Simulation summary

At the r²SCAN+rVV10 level, AlZr2Se6 in Pm shows a net moment of 0.00 μB/atom.
According to r²SCAN, the indium aluminum nitride In₃Al₂N₅ in Cmc2₁ has a net moment of 0.00 μB/atom.
At the r²SCAN level, the beryllium carbide BeC₂ in P6/mmm shows a net moment of 0.00 μB/atom.
According to r²SCAN, Ga8Si in Pmma has a net moment of 0.00 μB/atom.